DFT results

tetragonal Mg2CoIrSn2 (space group P-4m2, no. 115) | HSE06 | compression modulus: 88 GPa
monoclinic Rb2Li4Ac2BiSb3 (space group Cm, no. 8) | r²SCAN | compression modulus: 25 GPa
tetragonal Fe2ZnAl (space group P4/mmm, no. 123) | PET-OMat-S (machine-learned potential) | compression modulus: 135 GPa
monoclinic W4Mo3 (space group C2/m, no. 12) | PET-OMAD-S (machine-learned potential) | compression modulus: 281 GPa
rhombohedral RuCo6 (space group R-3m, no. 166) | PET-OMat-S (machine-learned potential) | compression modulus: 186 GPa
rhombohedral Sc4IrCu2Al (space group R-3m, no. 166) | GGA-PBEsol | compression modulus: 107 GPa
orthorhombic Nb2Mo5W (space group Immm, no. 71) | MACE-MPA-0 (machine-learned potential) | compression modulus: 295 GPa
tetragonal W6Mo (space group I4/mmm, no. 139) | SevenNet-l3i5 (machine-learned potential) | compression modulus: 314 GPa